Calculated properties

## MoF6* + Si* ⟶ MoF5* + SiF* on the mixed Mo-Si termination of tetragonal MoSi2(110)
harmonic transition-state theory on r²SCAN+rVV10//rev-vdW-DF2 results
remark: the same calculation in rev-vdW-DF2 missed its lab check on barriers; a lower path, on which other bonds change too, may exist; the barrier may be too low, as DFT didn't follow the whole path
log10 of the forward rate coefficient in s⁻¹ per surface site at 200 °C, for unit coverages of the reactants: 3.5
log10 of the forward rate coefficient in s⁻¹ per surface site at 300 °C, for unit coverages of the reactants: 5.2
log10 of the forward rate coefficient in s⁻¹ per surface site at 400 °C, for unit coverages of the reactants: 6.4
common logarithm of the rate constant of the back reaction in s⁻¹ per site, at 300 °C and unit coverages: -9.3

## reaction Al(CH3)3Cl* + Cu* → Al(CH3)2Cl* + Cu(CH3)* on Al/Cu-terminated θ-CuAl2(101)
harmonic transition-state theory on RPBE//rev-vdW-DF2 results
remark: the barrier may be too low, as DFT didn't follow the whole path; a lower minimum lies just before the saddle
log10 of the forward rate coefficient in s⁻¹ per surface site at 200 °C, for unit coverages of the reactants: 8.8
log10 of the forward rate coefficient in s⁻¹ per surface site at 300 °C, for unit coverages of the reactants: 9.5
log10 of the forward rate coefficient in s⁻¹ per surface site at 400 °C, for unit coverages of the reactants: 9.9

## the reaction SiOCH(CH3)2* → CH3CH(CH3)O* + Si* on Si/Ti-terminated C54-TiSi2(131) (axes a < b < c)
harmonic transition-state theory on rev-vdW-DF2 results
remark: this method missed its lab check on barriers
log10 of the forward rate constant in s⁻¹ at 200 °C: 11.8
log10 of the forward rate constant in s⁻¹ at 300 °C: 12.0
log10 of the forward rate constant in s⁻¹ at 400 °C: 12.2
common logarithm of the rate constant of the back reaction in s⁻¹ per site, at 300 °C and unit coverages: 7.7

## the reaction Rh(EtCp)(cod)* → Rh(cod)* + (EtCp)* on Rh(111) precovered with 5.7 NH per nm², 1.57 nm² cell, cod: 1,5-cyclooctadiene
harmonic transition-state theory on RPBE//rev-vdW-DF2 results
remark: the saddle is mainly another motion than the bond's breaking; may be too fast, as any rise to the separated fragments isn't counted; the reactant is unbound in this method, so this means little
log10 of the forward rate constant in s⁻¹ at 200 °C: -7.8
log10 of the forward rate constant in s⁻¹ at 300 °C: -4.2
log10 of the forward rate constant in s⁻¹ at 400 °C: -1.6

## H loss from adsorbed Ni(CH2CHCH2)2 to give Ni(CH2CHCH2)(CH2CHCH)* and H* on Al/Ni-terminated NiAl(110) with 12.8 atoms/nm² of predeposited Al, supercell area of 0.94 nm²
harmonic transition-state theory on r²SCAN+rVV10//rev-vdW-DF2 results
remark: the same calculation in rev-vdW-DF2 missed its lab check on clean surfaces' barriers; the surface itself rearranges; may be too fast, as any rise to the separated fragments isn't counted
log10 of the forward rate constant in s⁻¹ at 200 °C: 4.6
log10 of the forward rate constant in s⁻¹ at 300 °C: 6.0
log10 of the forward rate constant in s⁻¹ at 400 °C: 7.1
reactive sticking coefficient at 300 °C (log10): 0.0

## loss of one H atom from adsorbed CH3CHCHC to the Al/Ru-terminated RuAl(110) surface, leaving CH3CCHC* and H*
harmonic transition-state theory on optB88-vdW//rev-vdW-DF2 results
remark: the same calculation in rev-vdW-DF2 missed its lab check on barriers
log10 of the forward rate constant in s⁻¹ at 200 °C: 5.9
log10 of the forward rate constant in s⁻¹ at 300 °C: 7.0
log10 of the forward rate constant in s⁻¹ at 400 °C: 7.8
common logarithm of the rate constant of the back reaction in s⁻¹ per site, at 300 °C and unit coverages: 7.3

## step Ir(acac)(CO)2* → Ir(acac)(CO)* + CO* on an Ir(211) slab carrying 7.7 preadsorbed NH per nm², 1.82 nm² cell, acac: acetylacetonate
harmonic transition-state theory on rev-vdW-DF2 results
remark: this method missed its lab check on clean surfaces' barriers; it may split as it lands; the barrier may be far too high, as the path may not begin at the reactant's lowest pose; the surface itself rearranges; the layer rearranges into a higher form than its reference, and a lower one may exist; may be too fast, as any rise to the separated fragments isn't counted
log10 of the forward rate constant in s⁻¹ at 200 °C: 5.3
log10 of the forward rate constant in s⁻¹ at 300 °C: 6.6
log10 of the forward rate constant in s⁻¹ at 400 °C: 7.5

## Hf(NH3)Br3* dissociation into HfBr3* and NH3* on the Hf/N-terminated HfN(100) surface
harmonic transition-state theory on optB88-vdW//rev-vdW-DF2 results
remark: the same calculation in rev-vdW-DF2 missed its lab check on barriers
log10 of the forward rate constant in s⁻¹ at 200 °C: 5.3
log10 of the forward rate constant in s⁻¹ at 300 °C: 6.7
log10 of the forward rate constant in s⁻¹ at 400 °C: 7.6